{"formula": "zinc nickel fluoride (ZnNiF6)", "sg": "#148", "case": "element: Li", "xc": "r2SCAN+U", "average Li intercalation voltage [V]": 5.78, "Li intercalation capacity [mAh/g]": 213}
{"formula": "VO(AsO4)", "sg": "#85", "case": "element: Li", "xc": "DFT (r2SCAN)", "average Li intercalation voltage [V]": 3.36, "Li intercalation capacity [mAh/g]": 126}
{"formula": "CdFeF6", "sg": "P-1", "case": "element: Li", "xc": "r2SCAN+U", "average Li intercalation voltage [V]": 6.28, "Li intercalation capacity [mAh/g]": 93}
{"formula": "copper gallium fluoride (CuGaF6)", "sg": "#148", "case": "element: Li", "xc": "DFT (r2SCAN)", "average Li intercalation voltage [V]": 5.13, "Li intercalation capacity [mAh/g]": 105}
{"formula": "CrAs2O7", "sg": "P1", "case": "element: Li", "xc": "r2SCAN+U", "average Li intercalation voltage [V]": 5.00, "Li intercalation capacity [mAh/g]": 84}
{"formula": "Co2AsO6", "sg": "#34", "case": "element: Li", "xc": "r2SCAN+U", "average Li intercalation voltage [V]": 3.98, "Li intercalation capacity [mAh/g]": 91}
{"formula": "FeCrO3(PO4)", "sg": "P1", "case": "element: Li", "xc": "r2SCAN+U", "average Li intercalation voltage [V]": 3.96, "Li intercalation capacity [mAh/g]": 104}
{"formula": "BaNi2Ge2O8", "sg": "#2", "case": "element: Li", "xc": "r2SCAN+U", "average Li intercalation voltage [V]": 3.94, "Li intercalation capacity [mAh/g]": 99}